Calculated properties

With PBEsol, we obtain for InCrO2 (R-3m) (+0.5% biaxial strain in the (11-20) plane) a magnetic moment per atom of 0.7 μB/atom.
Calculations on marcasite-type OsSb2 with mTASK yield a calculated minimum direct band gap of 1.125 eV.
Calculations on AgCaSrAs (F-43m) (with the lattice vectors of SrCaAgSb) with evGW0@r²SCAN (remark: doubtful: the gap is so narrow that the bands may be crossed or inverted) yield a calculated minimum direct band gap of 0.079 eV.
Calculations on In3Ga2B2P7 (R3m) with PET-OMAD-S (machine-learned potential) yield a volume of 20 Å³/atom.